Simulation summary

Formula & Space group & Case & Functional & max. principal optical refractive index extrapolated to zero photon energy & WDD single-effective-oscillator energy Eo [eV] \\
\hline
BaZrTeO6 & P-31c & - & r2SCAN with the gap of HSE06, with independent particles & 1.84 & 10.2 \\
SnGeO4 & P3121, trigonal & - & r2SCAN with the gap of HSE06, with independent particles & 1.76 & 9.4 \\
Sr3ZnTa2O9 & P-3m1, trigonal & - & r2SCAN with the gap of HSE06, with independent particles & 2.00 & 9.7 \\
Ag2ZnIn2S5 & C2221, orthorhombic & gap: own & r2SCAN, with independent particles & 2.58 & 3.7 \\
Ba5As3O & I4/mcm, tetragonal & - & r2SCAN with the gap of HSE06, with independent particles & 3.04 & 2.3 \\
Ba3Lu2O6 & I4/mmm, tetragonal & - & r2SCAN with the gap of HSE06, with independent particles & 2.00 & 8.8 \\
Sr2ZnS3 & Pnma, orthorhombic & - & r2SCAN+rVV10 with the gap of HSE06, with independent particles & 2.23 & 7.0 \\